First-principles data

| compound | case | method | remark | net areal density of Mo atoms added per cycle at 400 °C [atoms/nm²] |
|---|---|---|---|---|
| MoI4/B2H6 thermal ALD process for Mo on Mo(110) | doses: 10 Pa for 2 s then 100 Pa for 10 s, with 5 s purges | a mean-field microkinetic model on r2SCAN+rVV10//rev-vdW-DF2 (worse than guessing on published processes) | this model missed its lab check; self-limited growth, with solid MoB favoured | 8.4 |